DFT results

Task: estimate the phonons alone in PBEsol, at 300 K result for TiCuGa2 (space group P4/mmm).
Answer: electron mean free path at 300 K 11.9 nm

Task: estimate the phonons alone in r2SCAN, at 300 K result for Ga1 La3 N1 (space group R-3c).
Answer: electron mean free path at 300 K 3.8 nm

Q: What does phonons alone in PBEsol, at 300 K give for Ca1 Sn1 Zn1 (space group P63mc)?
A: The electron mean free path at 300 K is 27.2 nm.

Task: estimate the phonons alone in PBEsol, at 300 K result for CrB-type scandium monosilicide.
Answer: electron mean free path at 300 K 9.2 nm

Q: What does phonons alone in PBEsol, at 300 K give for Al4 Au1 La1 Si2 (space group R-3m)?
A: The electron mean free path at 300 K is 14.4 nm.

Q: What does phonons alone in PBEsol, at 300 K give for TaC (space group P63/mmc)?
A: The electron mean free path at 300 K is 5.6 nm.

Q: What does phonons alone in PBEsol, at 300 K give for Al3 Li4 Zn1 (space group P-4m2)?
A: The electron mean free path at 300 K is 24.6 nm.

Q: What does phonons alone in PBEsol, at 300 K give for Zr2Sb (space group I4/mmm)?
A: The electron mean free path at 300 K is 3.8 nm.

Task: estimate the phonons alone in r2SCAN, at 300 K result for copper (Cu).
Answer: electron mean free path at 300 K 40.1 nm

Task: estimate the phonons alone in PBEsol, at 300 K result for B2 C1 Ti1 Zr1 (space group R3m).
Answer: electron mean free path at 300 K 39.3 nm

Q: What does phonons alone in PBEsol, at 300 K give for Ag7 Mg1 (space group P-6m2)?
A: The electron mean free path at 300 K is 33.5 nm.

Task: estimate the phonons alone in PBEsol, at 300 K result for In3 Lu1 (space group Pm-3m).
Answer: electron mean free path at 300 K 10.5 nm

Task: estimate the phonons alone in PBEsol, at 300 K result for ThCo2B2 (space group I4/mmm).
Answer: electron mean free path at 300 K 12.4 nm

Task: estimate the phonons alone in PBEsol, at 300 K result for Ge4 La1 Na1 (space group P-3m1).
Answer: electron mean free path at 300 K 22.8 nm

Q: What does phonons alone in PBEsol, at 300 K give for V4AlGeC2 (space group P-6m2)?
A: The electron mean free path at 300 K is 8.8 nm.

Q: What does phonons alone in PBEsol, at 300 K give for Ta2Si (space group I4/mcm)?
A: The electron mean free path at 300 K is 5.3 nm.